Computed values

HfNi2Si3 (C2/m), neutral C interstitial, 48-atom cell by rev-vdW-DF2 -> electronic DOS in a window of about ±0.4 eV centered on the Fermi energy 0.338 states/eV per atom
V2GaC (P63/mmc), point defect Fe_Ga, 1 in 8 by r2SCAN meta-GGA -> electronic DOS in a window of about ±0.4 eV centered on the Fermi energy 0.534 states/eV per atom, degree of spin polarisation around E_F 1.39 %, total magnetization of the cell 2.269 Bohr magnetons, largest atomic spin magnetic moment 3.049 Bohr magnetons
Mg3PtPd2 (P4/mmm) by r²SCAN+SOC -> atomic volume 15.6 Å³ per atom
Sr2Bi3 (Pnna) by GGA-PBEsol -> electronic DOS in a window of about ±0.4 eV centered on the Fermi energy 0.352 states/eV per atom